- S⁻ + Zn channel in DEA to gaseous ZnS: ωB97M-V//ωB97X-D3(BJ) (remark: not checked against measurements) thermodynamic threshold (T = 0 K) -0.80 eV
- rock-salt TiC (space group Fm-3m), B migration by the vacancy mechanism, path: the lowest for long-range travel, on C's site, paired with a vacancy of C: RPBE (remark: not checked against measurements) migration barrier Em 2.08 eV
- isolated silver adatom on an unsupported 2H-WSe2 monolayer: dielectric-dependent range-separated hybrid r²SCAN (remark: such values missed their lab check) charge-state transition level (0/+1) referenced to the VBM 1.02 eV, charge-state transition level (0/+1) under the CBM 1.56 eV, (+1/0) transition level referenced to vacuum -4.75 eV, charge-state transition level (-1/0) referenced to the VBM 2.39 eV, charge-state transition level (-1/0) under the CBM 0.19 eV, (0/-1) transition level referenced to vacuum -3.38 eV
- Mo on Zr's site in amorphous Ni50Zr50, mean over sites: RPBE on r²SCAN geometries (remark: not checked against measurements; a learned potential made the glass; only 2 sites gave a value) substitutional formation energy referenced to bulk Mo and bulk Zr 0.81 eV
- beta-Ga2O3 (space group C2/m), Au_Ga, charge 0, on the Ga site with 6 O at 1.94 to 2.07 Å, atom: O with 2 Ga at 1.79 to 1.86 Å, 2.5 Å from the defect: r²SCAN ΔSCF (remark: such values missed their lab check) O 1s core-level shift relative to the same site in the perfect crystal -1.15 eV, ΔEB(O 1s) relative to the perfect-crystal O site average -1.37 eV, O 1s initial-state CLS vs. the equivalent site in defect-free bulk -0.96 eV, ΔEB(O 1s) due to final-state effects (vs. the same site in the pristine host) -0.19 eV
- rock salt GaN with Dy on 8.33% of the cation sites, stress-free, one quasi-random Ga44Dy4N48 cell: DFT-r2SCAN (remark: the same calculation in r2SCAN+rVV10 missed its lab check) relative energy with respect to the wurtzite phase 811.6 meV per formula unit
- rocksalt MgO, Hf_Mg, in its lowest form at each charge: DFT-r2SCAN (remark: the supercell may bias an open shell's anisotropy; not checked against measurements) lowest principal value of the force dipole tensor at defect charge q = 0 (positive when it dilates the crystal) 6.5 eV, second-largest principal component of the elastic dipole tensor for charge state 0 (positive if the defect expands the lattice) 9.9 eV, largest eigenvalue of the defect force-dipole tensor at charge 0 (positive when the defect expands the lattice) 15.1 eV
- α-cristobalite SiO2(101) with a single-silanol density of 4.9 nm⁻², band of the bend of OH bonded to Si (mixed with the motion of the slab's own bonds; the lower in wavenumber of 2 such; one mode per cell) at the reacting site after the step O-H* + SiH2I2 → O-SiH2I* + HI, 1.6 nm² cell: r²SCAN+rVV10 (remark: not checked against measurements; the product may have lower forms; less sure, as it couples to atoms that were held) IIR per cell (E ⊥ surface) 4.4 km/mol
- clean (110) surface of molybdenum, reaction Mo(C6H6)2 → C12H11Mo* + H* (by C-H scission), 1.12 nm² cell: optB88-vdW//r²SCAN+rVV10 (remark: not checked against measurements; a structure isn't fully relaxed) energy of the adsorbed products relative to the separated reactants, with surface annealing -3.68 eV
- amorphous In-Ga-Zn-O (In:Ga:Zn = 10:1:1), O atom (bonded to 4 In; 3.06 Å from the defect) at interstitial H (charge -1; as a hydroxyl; nearest metals Ga at 2.4 Å, In at 2.8 Å, In at 3.0 Å, In at 3.1 Å and In at 3.1 Å): DFT-r2SCAN (remark: not checked against measurements; a learned potential made the glass; metals trap two of the electrons, and in HSE06 such forms are almost never as stable as charge +1; includes a lasting rearrangement of the glass; without the cell's charged background, about 0.2 eV higher per unit of positive charge; with the core hole its sign may differ) initial-state O 1s core-level binding energy shift relative to the O average in the defect-free film 0.15 eV, change in the atom's initial-state O 1s binding energy on introducing the defect 0.01 eV
- perovskite SrTiO3 with 1 W for Ti and 1 Sr vacancy in 8 formula units, lowest arrangement found, stress-free, space group R3, pseudocubic axes a ≤ b ≤ c, single domain at 0 K and fixed strain: DFT (LDA) (remark: the same calculation in r2SCAN+rVV10 missed its lab check; the field probably drives it into or near another form; the cell is polar, so this may be a frozen ferroelectric's response; omits the quantum motion that keeps real SrTiO3 non-polar) large-signal permittivity along c over ±1 MV/cm 183, electric polarisation induced by a 1 MV/cm field in the less polarisable sense of the c axis 7.90 μC/cm², dielectric energy density at 1 MV/cm along the stiffer of the ±c directions 3.65 J/cm³, ΔPc at 1 MV/cm (E ∥ c, softer sense) 24.36 μC/cm², volumetric energy density stored on charging to 1 MV/cm along c with the softer bias polarity 12.88 J/cm³
- gas-phase insertion pathway from InF3 + SiCl2 to In(SiCl2F)F2: PW6B95-D3(BJ)//ωB97X-D3(BJ) reaction enthalpy ΔHr (298 K) -279.0 kJ mol⁻¹
- CuCl(110), reaction Cu(CH3COO)* → Cu vacancy + Cu(CH3COO)(g) at a top Cu atom (originally bonded to 3 Cl), 1.60 nm² cell: rev-vdW-DF2//r²SCAN+rVV10 (remark: not checked against measurements; the whole slab distorted, so it may not be the real surface) energy to desorb the etch product 2.90 eV
- dissociation of adsorbed CH3CCHCCH into adsorbed CH2CCHCCH and H on the Co/Si-terminated CoSi(100) surface: rev-vdW-DF2 (remark: not checked against measurements) reaction energy with each species adsorbed separately 0.55 eV
- amorphous In-Ga-Zn-O (In:Ga:Zn = 1:1:4), In atom (bonded to 5 O; 3.45 Å from the defect) at interstitial H (charge +1; as a hydroxyl; nearest metals Zn at 2.5 Å, Zn at 2.5 Å, Zn at 2.6 Å, Zn at 2.7 Å and Ga at 3.2 Å): DFT-r2SCAN (remark: such values missed their lab check, which had only other elements; a learned potential made the glass) C_Q(¹¹⁵In) -250 MHz, electric field gradient asymmetry parameter 0.81
- hydroxylated monoclinic HfO2(-111) surface (2.3 terminal OH/nm², 2.3 bridging OH/nm²), N atom (in C9H24HfN3; bonded to 2 C and Hf, and to Hf of the surface; one of 2 alike) of the adsorbed product of the step O-H* + Hf(NEtMe)4 → O-Hf(NEtMe)3* + HNEtMe, coverage 0.76 per nm²: r²SCAN ΔSCF on r²SCAN+rVV10 geometries (remark: its lab check passed, but had no case like this; the product may have lower forms) N 1s XPS binding energy referred to the vacuum level of the surface before adsorption and calibrated to a single measured peak 402.98 eV
- amorphous InGaZnO4 (cooled at 270 K/ps), Ga atom (bonded to 4 O; 3.34 Å from the defect) at an O vacancy holding one H (charge -1; as H on metal; the missing O was bonded to 2 In and 1 Zn; nearest metals In at 1.9 Å, In at 2.0 Å, In at 2.6 Å, Ga at 3.2 Å and Ga at 3.3 Å): DFT-r2SCAN (remark: such values missed their lab check; a learned potential made the glass; metals trap two of the electrons, and in HSE06 such forms are almost never as stable as charge +1; includes a lasting rearrangement of the glass) ⁷¹Ga quadrupolar coupling constant C_Q 21.7 MHz, electric field gradient asymmetry parameter 0.56
- SiH2Br2* dissociation to SiH2Br* + Br* at the (110) surface of tungsten: RPBE//rev-vdW-DF2 (remark: not checked against measurements) reaction energy with each species adsorbed separately -1.05 eV
- amorphous In-Ga-Zn-O (In:Ga:Zn = 1:3:2), Ga atom (bonded to 5 O at 1.83 to 2.06 Å), defect-free, quenched sample 5: DFT-r2SCAN (remark: such values missed their lab check; a learned potential made the glass; the sign means little, as η is near 1) ⁷¹Ga quadrupolar coupling constant C_Q 9.0 MHz, electric field gradient asymmetry parameter 0.97
- clean InP(110) slab, reaction Ga(CH3)3(g) → Ga(CH3)2* + CH3* (dissociative adsorption; Ga(CH3)2 goes to the P atom and CH3 to the In atom) at two bonded surface atoms (bare In and bare P), 1.47 nm² cell: transition-state theory on HSE06-D3(BJ)//r²SCAN+rVV10 (remark: r2SCAN+rVV10 missed its lab check on barriers) log_10 k(400 °C) for barrier crossing by the adsorbed reactant (k in s⁻¹) 9.4, log_10 k(550 °C) for barrier crossing by the adsorbed reactant (k in s⁻¹) 10.0, log_10 k(700 °C) for barrier crossing by the adsorbed reactant (k in s⁻¹) 10.3
- gas-phase dissociative electron attachment e⁻ + IrMe3 → IrMe2 + CH3⁻: PBE0-D3(BJ)//ωB97X-D3(BJ) (remark: not checked against measurements) thermodynamic threshold (T = 0 K) 2.73 eV
- tricarbonyl(1,3-cyclohexadiene)ruthenium adsorbed on amorphous Si2N2O with 1.7 NH2, 3.4 OH and 3.4 NH per nm², coverage 0.85 per nm², intact: r²SCAN+rVV10 (remark: one small patch, and a learned potential made the glass; the surface is metastable, as it has a lower form) shortest nonbonded Ru···H distance between adsorbate Ru and surface H 2.96 Å, maximum change in Ru–C bond length upon adsorption 0.012 Å
- monoclinic ZrO2 (space group P21/c), Sb on Zr's site, charge +1, atom: O with 3 Zr at 2.10 to 2.18 Å and 1 Sb at 2.62 Å, 2.6 Å from the defect: DFT-r2SCAN ground-state q_Bader(O) -1.32 e, Bader charge difference Δq of O (defective minus pristine crystal) 0.04 e
- RuAl (space group Pm-3m), in compression along [110], other stresses relaxed: DFT-r2SCAN (remark: run without spin, though a magnetic state lies lower at the highest stress; past the first instability in r2SCAN) smallest eigenvalue ρv² of the acoustic tensor under 12% compressive strain 33.2 GPa